cubic La₃AlO in Pm3̄m, no. 221 by DFT (r2SCAN) => density 5.97 g/cm³, energy above competing phases -32 meV/atom, cohesive energy 5.10 eV/atom, states at Fermi level 0.48 per eV per atom
cubic In₄GeS₈ in F4̄3m, no. 216 by r2SCAN+rVV10 => density 4.48 g/cm³, energy above competing phases 114 meV/atom, cohesive energy 3.59 eV/atom, states at Fermi level 0.12 per eV per atom